{"formula": "BaSnO2F2", "sg": "R3m, #160", "xc": "SevenNet-0 (machine-learned potential)", "minimum optical phonon frequency ω_min at the Γ point (imaginary modes negative) [1/cm]": 64.04}